Computed values

TiO$_2$(100) (P4$_2$/mnm)/orthorhombic SrSi$_6$N$_8$(100) stack / r2SCAN+rVV10 with HSE06 band edges / valence band lineup (film measured from the substrate): -1.67 eV / conduction band lineup (film measured from the substrate): -2.74 eV
rhombohedral NaInSe$_2$(10$\bar{1}$4)/cubic InP(110) stack / r2SCAN+rVV10 with HSE06 band edges / valence band lineup (film measured from the substrate): -0.973 eV / conduction band lineup (film measured from the substrate): -0.573 eV